Calculated properties

Formula & Case & Functional & Remark & ΔE$_{B}$(Ga 2p) with respect to the pristine-film Ga average [eV] \\
\hline
amorphous GaZnO_x (Ga/Zn = 5/1) & Ga atom (neighbours O at 1.85, 1.85 and 1.91 Å; H at 1.55 Å; nearest metal Ga at 2.73 Å; 1.55 Å from the defect) at interstitial H (charge -1; as H on metal; nearest metals Ga at 1.5 Å, Ga at 2.0 Å, Ga at 3.2 Å, Zn at 3.3 Å and Ga at 3.6 Å) & r2SCAN ΔSCF & not checked against measurements; a learned potential made the glass; usually not the lowest form at this charge; includes a lasting rearrangement of the glass; without the cell's charged background, about 0.2 eV higher per unit of positive charge & -0.01 \\